DFT results

* Eu2O2CN2 (P-3m1, No. 164): DFT (r2SCAN) Re(ε) at 633 nm 3.6, imaginary part of the dielectric constant at a wavelength of 633 nm 0.99
* BaCa2YAu4 (R-3m): DFT (r2SCAN) ΔH_f -0.81 eV/atom
* ZnPt5Ti6 (C2/m, No. 12): DFT (r2SCAN) net magnetization 0.00 μ_B/atom
* Sn2Ag8Mg (Immm, No. 71): DFT (r2SCAN) product of resistivity and electron mean free path along the least favourable axis 14.5 ×10⁻¹⁶ Ω m²
* CrBiK2Se4 (P2/m, No. 10): r²SCAN+rVV10 Cr quadrupolar coupling magnitude 3.19 MHz, highest zero-field quadrupole resonance frequency of the Cr nuclei 1.80 MHz
* Hg2AgBSe4 (I-4, No. 82): r²SCAN + SOC spin splitting of the valence band 8 meV, linear spin-splitting coefficient for holes 1.2 eV Å, spin splitting of the conduction band 9 meV, CB spin-splitting coefficient α 1.3 eV Å
* C30H38S12 (P-1): hybrid DFT (HSE06) calculated minimum direct energy gap 2.35 eV, calculated band gap including spin-orbit coupling 2.35 eV
* MgAgBaF7 (P21/c, No. 14): DFT (r2SCAN) electron effective mass along a 22 m_0
* GaYSi (Imma, No. 74): DFT (r2SCAN) 3p orbital population per Si atom (occupied states) 2.9, occupied Si 3p band centre relative to E_F -4.19 eV
* La4FeAu (C2/c): DFT (r2SCAN) N(E_F) 0.89 per eV per atom
* K2AgBiF6 (P21/c): DFT (r2SCAN) average Bader volume of K 19.8 Å^3, average Bader volume of Ag 20.5 Å^3, average Bader volume of Bi 17.5 Å^3, average Bader volume of F 17.1 Å^3
* TiCu3O4 (P21/c, No. 14): r²SCAN+U Pugh's ratio B/G 3.57, speed of longitudinal sound waves 6.04 km s⁻¹, shear-wave speed c_s 2.73 km s⁻¹, average sound speed v_avg 3.07 km s⁻¹, Θ_D 407 K, κ_ph,min 1.3 W/m·K